DFT results

## TiAlS3 (titanium aluminum sulfide) (Pnma, no. 62)
SOGGA results
DOS within ~0.4 eV of E_F: 0.519 states/eV per atom
spin polarisation in the vicinity of the Fermi level: 86.37 %
maximum atom-resolved spin moment: 0.845 μ_B

## Ce2AsCl2I (P4mm), +2% uniaxial strain along [001]
PBEsol results
lattice parameter along the a axis: 4.321 angstrom
unit cell dimension c: 8.050 angstrom
mass density: 6.109 g/cc
average nearest-neighbor distance ⟨d_NN⟩: 2.990 angstrom
minimum first-shell distance around Cl: 2.909 angstrom
distance from Cl to its farthest first-shell neighbor: 3.056 angstrom